Calculated properties

r2SCAN run on MnCaBa2O6 (#225) finished: formation energy per atom = -2.50 eV atom⁻¹
r2SCAN+SOC run on Ta2WMo6 (C2/m) (remark: doubtful: it includes the strain energy of another functional's geometry) finished: formation energy per atom = -0.10 eV atom⁻¹
MACE-MPA-0 (machine-learned potential) run on GaNi6Co (#123) finished: formation energy per atom = -0.13 eV atom⁻¹
PET-OMat-S (machine-learned potential) run on Ga2NbV2 (#127) finished: formation energy per atom = -0.17 eV atom⁻¹
HSE06 run on MoTa2Se4Te2 (#187) (remark: doubtful: it includes the strain energy of another functional's geometry) finished: formation energy per atom = -0.73 eV atom⁻¹
r2SCAN run on Pb2Al4PtSc2 (#139) finished: formation energy per atom = -0.56 eV atom⁻¹
PBEsol run on FeSeO4 (iron(II) selenate) (#63) (remark: not the ground state; doubtful) finished: formation energy per atom = -0.91 eV atom⁻¹
rev-vdW-DF2 run on GeS2 (P3121) finished: formation energy per atom = -0.34 eV atom⁻¹; vs experiment: GeS2 (phase not stated): formation enthalpy -125.4 kJ/mol (298 K)
r2SCAN run on Al2NiCo2Ti (#38) finished: formation energy per atom = -0.53 eV atom⁻¹
PET-OMat-S (machine-learned potential) run on YRu4Si6 (I-42m) finished: formation energy per atom = -0.52 eV atom⁻¹
MACE-MPA-0 (machine-learned potential) run on Ni4VHfSi4 (#65) finished: formation energy per atom = -0.59 eV atom⁻¹
RPA@r2SCAN run on KTaO2 (R3m) (remark: doubtful: it includes the strain energy of another functional's geometry) finished: formation energy per atom = -2.25 eV atom⁻¹
WC run on Sn2CdHg2S5 (#160) (remark: doubtful: it includes the strain energy of another functional's geometry) finished: formation energy per atom = -0.56 eV atom⁻¹
r2SCAN-L run on Al3AgNiPtZr3 (#190) (remark: doubtful: it includes the strain energy of another functional's geometry) finished: formation energy per atom = -0.64 eV atom⁻¹
SevenNet-l3i5+D3(BJ) (machine-learned potential) run on C5Cl3BrOS (#14) finished: formation energy per atom = -0.18 eV atom⁻¹
HSE06 run on InMg2N (#166) finished: formation energy per atom = -0.47 eV atom⁻¹
MACE-MPA-0 (machine-learned potential) run on MgCd (R-3m) finished: formation energy per atom = -0.06 eV atom⁻¹; vs experiment: MgCd (Pmma): formation enthalpy -16.7 kJ/mol (298 K)
HSE06 run on BiYS (#129) (remark: doubtful: it includes the strain energy of another functional's geometry) finished: formation energy per atom = -1.40 eV atom⁻¹
r2SCAN run on TiAgAl (P63/mmc) finished: formation energy per atom = -0.17 eV atom⁻¹
RPA@r2SCAN run on CoReS4 (Cmmm) finished: formation energy per atom = -0.28 eV atom⁻¹
PET-OMat-S (machine-learned potential) run on CaSnN2 (Pmmn) finished: formation energy per atom = -0.32 eV atom⁻¹
LDA run on SnCd5Se4Te2 (#25) (remark: doubtful: it includes the strain energy of another functional's geometry) finished: formation energy per atom = -0.18 eV atom⁻¹
HSE06 run on La4BiS7 (P-4m2) finished: formation energy per atom = -1.89 eV atom⁻¹
PBEsol run on ZrSiO4 (zirconium silicate) (#65) finished: formation energy per atom = -2.97 eV atom⁻¹; vs experiment: ZrSiO4 (zircon, I41/amd): formation enthalpy -2033.4 kJ/mol (298 K)
PET-OMat-S (machine-learned potential) run on Hf2NiRh (P4/mmm) finished: formation energy per atom = -0.63 eV atom⁻¹
r2SCAN run on Sr4Ca2SnGeS8 (C2/m) finished: formation energy per atom = -1.87 eV atom⁻¹
r2SCAN run on InCu6Cd (#187) finished: formation energy per atom = 0.02 eV atom⁻¹
r2SCAN+D3(BJ) run on Cu2CdSiSe2Te2 (Fmm2) (remark: doubtful: it includes the strain energy of another functional's geometry) finished: formation energy per atom = -0.31 eV atom⁻¹
SOGGA run on GaCo6Mn5 (#65) (remark: doubtful: it includes the strain energy of another functional's geometry) finished: formation energy per atom = -0.08 eV atom⁻¹
r2SCAN+D3(BJ) run on SrMn2O8 (P-3m1) finished: formation energy per atom = -1.66 eV atom⁻¹
HSE06 run on UCu4Al8 (I4/mmm) (remark: doubtful: it includes the strain energy of another functional's geometry) finished: formation energy per atom = -0.30 eV atom⁻¹
MS2 run on 1T-hafnium diselenide (remark: doubtful: it includes the strain energy of another functional's geometry) finished: formation energy per atom = -1.37 eV atom⁻¹